Computed values

## VPdAu (space group Pmmn)
r²SCAN results
largest local moment: 1.90 μ_B
J_s: 0.00 T
abs(P(E_F)): 0.00 %
energy advantage of parallel spin alignment over the best alternative arrangement: -171.2 meV per magnetic atom